lutetium (P6₃/mmc) (biaxial ε_∥ = +3%, (112̄0) plane) was studied in BLYP (remark: without LO-TO splitting), where its top zone-centre optical mode equals 96 cm-1.
Within DFT-PBEsol, InGa2Zn (R-3m) (remark: without LO-TO splitting) is found to have a top zone-centre optical mode of 199 cm-1.
Within PET-OMat-S (machine-learned potential), HgGa₄As₄Te (R3m) (remark: without LO-TO splitting) is found to have a top zone-centre optical mode of 251 cm-1.
Within PET-MAD-S 1.6 (machine-learned potential), Li₂GeSe₃ (Imm2) (remark: without LO-TO splitting) is found to have a top zone-centre optical mode of 363 cm-1.